Simulation summary

## a single Al adatom at a close-packed step of Cu(100)
transition-state theory on RPBE with r2SCAN+rVV10's prefactor results
remark: the same calculation in r2SCAN+rVV10 missed its lab check on barriers
rate per path of hopping on the terrace (25 °C): 34000 s⁻¹
rate per path of hopping on the terrace (100 °C): 1.6e+06 s⁻¹
rate per path of hopping on the terrace (250 °C): 1.2e+08 s⁻¹
rate per path of hopping on the terrace (400 °C): 1.4e+09 s⁻¹

## a single Rh adatom at an A step (with a square microfacet), with Sn in every second site of its edge, of Rh(111)
transition-state theory on PBEsol results
remark: the same calculation in r2SCAN+rVV10 missed its lab check on barriers; the added element's arrangement is assumed
rate per path of hopping on the terrace (25 °C): 1.1e+10 s⁻¹
rate per path of hopping on the terrace (100 °C): 3e+10 s⁻¹